Simulation summary

Q: What does DFT (r2SCAN) give for Zr2Pt2Au (P4/mbm)?
A: The bare conduction-electron plasma energy E_p is 4.28 eV, the minimum principal-axis bare plasma energy ħω_p,min is 3.70 eV, the energy of the lowest-lying plasmon is 12.57 eV, the fraction of incident sunlight absorbed by an opaque specimen is 44 %, the T_vis of a 10 nm film is 30 % and the spectral width of the hyperbolic regime is 0.00 eV.

Q: What does DFT (r2SCAN) give for BaMgRu2Ge2 (barium magnesium ruthenium germanide) (P4mm, no. 99)?
A: The bare conduction-electron plasma energy E_p is 2.08 eV, the minimum principal-axis bare plasma energy ħω_p,min is 1.82 eV, the energy of the lowest-lying plasmon is 13.15 eV, the fraction of incident sunlight absorbed by an opaque specimen is 55 %, the T_vis of a 10 nm film is 31 % and the spectral width of the hyperbolic regime is 0.00 eV.

Q: What does DFT (r2SCAN) give for TaNb3C4 (Cmmm)?
A: The bare conduction-electron plasma energy E_p is 7.09 eV, the minimum principal-axis bare plasma energy ħω_p,min is 6.82 eV, the energy of the lowest-lying plasmon is 18.16 eV, the localized surface plasmon resonance quality factor −ε_1/ε_2 at 633 nm is 0.43, the fraction of incident sunlight absorbed by an opaque specimen is 36 % and the T_vis of a 10 nm film is 43 %.

Task: estimate the DFT (r2SCAN) result for intermetallic CaYPd4Sn2 (P-6m2, no. 187).
Answer: bare conduction-electron plasma energy E_p 5.60 eV, minimum principal-axis bare plasma energy ħω_p,min 4.20 eV, energy of the lowest-lying plasmon 12.42 eV, localized surface plasmon resonance quality factor −ε_1/ε_2 at 633 nm 0.58, fraction of incident sunlight absorbed by an opaque specimen 39 % and T_vis of a 10 nm film 54 %

Task: estimate the DFT (r2SCAN) result for Y2TiNi3Ge4 (yttrium titanium nickel germanide) (P-4m2, no. 115).
Answer: bare conduction-electron plasma energy E_p 3.17 eV, minimum principal-axis bare plasma energy ħω_p,min 1.08 eV, energy of the lowest-lying plasmon 16.47 eV, localized surface plasmon resonance quality factor −ε_1/ε_2 at 633 nm 0.04, fraction of incident sunlight absorbed by an opaque specimen 47 % and T_vis of a 10 nm film 31 %

Task: estimate the DFT (r2SCAN) result for intermetallic CoInGa2 (Cmcm, no. 63).
Answer: bare conduction-electron plasma energy E_p 4.24 eV, minimum principal-axis bare plasma energy ħω_p,min 3.07 eV, energy of the lowest-lying plasmon 14.29 eV, fraction of incident sunlight absorbed by an opaque specimen 43 %, T_vis of a 10 nm film 14 % and spectral width of the hyperbolic regime 0.06 eV

Task: estimate the DFT (r2SCAN) result for MoMnInC (molybdenum manganese indium carbide) (P-3m1, no. 164).
Answer: bare conduction-electron plasma energy E_p 3.63 eV, minimum principal-axis bare plasma energy ħω_p,min 1.71 eV, energy of the lowest-lying plasmon 15.42 eV, fraction of incident sunlight absorbed by an opaque specimen 47 %, T_vis of a 10 nm film 21 % and spectral width of the hyperbolic regime 0.00 eV

Q: What does DFT (r2SCAN) give for intermetallic Y4NiGa12 (Im-3m, no. 229)?
A: The bare conduction-electron plasma energy E_p is 3.52 eV, the energy of the lowest-lying plasmon is 14.35 eV, the localized surface plasmon resonance quality factor −ε_1/ε_2 at 633 nm is 0.18, the fraction of incident sunlight absorbed by an opaque specimen is 32 %, the T_vis of a 10 nm film is 13 % and the mean ε2 over 800–2500 nm (interband only, no Drude term) is 62.